First-principles data

NiAs-type molybdenum mononitride [P6_3/mmc], [0001]–[11-20] shear strain: +4.5% | PBEsol | mean distance to the closest neighbouring atom 2.117 Å | shortest N–neighbor distance in the first coordination shell 2.117 Å | maximum distance from N to its first-shell neighbors 2.200 Å
Ag9CuIn2Sn4 [Cm], uniaxial strain ∥ [100]: +3%, transverse dimensions constant | PBEsol | mean distance to the closest neighbouring atom 2.861 Å | shortest Cu–neighbor distance in the first coordination shell 2.775 Å | maximum distance from Cu to its first-shell neighbors 3.461 Å
In4Ga4Se6TeS [Amm2], uniaxial strain ∥ [010]: +2%, transverse dimensions constant | PBE | mean distance to the closest neighbouring atom 2.633 Å | shortest S–neighbor distance in the first coordination shell 2.332 Å | maximum distance from S to its first-shell neighbors 2.332 Å
FeCo2NiB4 [Amm2], +2.4% uniaxial strain along [001], other dimensions held | PBEsol | mean distance to the closest neighbouring atom 1.968 Å | shortest Fe–neighbor distance in the first coordination shell 2.103 Å | maximum distance from Fe to its first-shell neighbors 2.113 Å
AlBNP [P-6m2], [1-100]–[11-20] shear strain: +3% | PBE+D3(BJ) | mean distance to the closest neighbouring atom 1.818 Å | shortest Al–neighbor distance in the first coordination shell 1.820 Å | maximum distance from Al to its first-shell neighbors 1.830 Å
tungsten disulphide, sheet | PBEsol | mean distance to the closest neighbouring atom 2.407 Å | vertical height h between the lowest and highest atoms 3.481 Å | lattice parameter a 3.151 Å | b-axis lattice constant 5.656 Å | average distance from the S site to its 3 nearest neighbors 2.431 Å
Zr3Se2S4 [P-1], ε_biax = +1% in the (001) plane, all other strains zero | r²SCAN+D3(BJ) | mean distance to the closest neighbouring atom 2.596 Å | shortest Se–neighbor distance in the first coordination shell 2.697 Å | maximum distance from Se to its first-shell neighbors 2.700 Å
ordered SnS0.5Te0.5, sheet, in-plane ε_xx = ε_yy = +1% | PBE | mean distance to the closest neighbouring atom 2.731 Å | vertical height h between the lowest and highest atoms 2.901 Å | shortest Sn–neighbor distance in the first coordination shell 2.561 Å | maximum distance from Sn to its first-shell neighbors 3.138 Å
AuAgSn2 [P-3m1], on the lattice of AuInSn2 | PBE | mean distance to the closest neighbouring atom 2.972 Å | average distance from the Ag site to its 8 nearest neighbors 3.162 Å
cadmium sulphide, sheet | PBEsol | mean distance to the closest neighbouring atom 2.654 Å | vertical height h between the lowest and highest atoms 3.006 Å | lattice parameter a 3.726 Å | average distance from the Cd site to its 3 nearest neighbors 2.656 Å
Ga2AlSb3 [I-4m2] | PBEsol | mean distance to the closest neighbouring atom 2.653 Å | lattice parameter a 4.345 Å | cell parameter along the c axis 18.34 Å | average distance from the Sb site to its 4 nearest neighbors 2.656 Å
Na2P2Te3S3 [Cm], constrained to the Ag2P2Te3S3 lattice | PBE | mean distance to the closest neighbouring atom 2.334 Å | average distance from the Na site to its 4 nearest neighbors 3.063 Å